Calculated properties

At the r²SCAN with semicore states level, an O atom (bonded to 3 Ga at 1.78 to 2.03 Å) in amorphous In-Ga oxide (In:Ga = 1:5) (defect-free, quenched sample 3) (remark: such values missed their lab check; a learned potential made the glass) shows a C_Q (e²qQ/h) of ¹⁷O of 4.85 MHz.